{"formula": "RuAl (ruthenium monoaluminide)", "sg": "Pm-3m, #221", "case": "randomly distributed substitutional Pd on Ru sites, concentration 24% on the ruthenium sublattice, 11.8 per 100 sites overall", "xc": "DFT-PBEsol", "typical Pd–Pd nearest-neighbor distance [Å]": 2.95, "typical separation of Pd from its nearest Ru neighbour [Å]": 2.94, "typical separation of Pd from its nearest Al neighbour [Å]": 2.59, "typical Ru–Ru nearest-neighbor distance [Å]": 2.98, "typical separation of Ru from its nearest Al neighbour [Å]": 2.54, "typical Al–Al nearest-neighbor distance [Å]": 2.90}